DFT results

Q: What does PET-OMat-S (machine-learned potential) give for In2Ga4N3Sb3 in P3m1?
A: The V/N is 21.6 Å3/atom.